Computed values

Task: estimate the r²SCAN result for monoclinic NH4GdP4O12 (#15).
Answer: Gd local moment 6.89 Bohr magnetons

Q: What does r²SCAN give for Gd2Ti4O11 (C2/c)?
A: The 5d orbital population per Gd atom (occupied states) is 1.1, the centroid of the occupied Gd 5d PDOS (E_VBM = 0) is -2.53 eV, the 4f orbital population per Gd atom (occupied states) is 7.1, the centroid of the occupied Gd 4f PDOS (E_VBM = 0) is -2.06 eV, the 3d orbital population per Ti atom (occupied states) is 2.0 and the centroid of the occupied Ti 3d PDOS (E_VBM = 0) is -2.77 eV.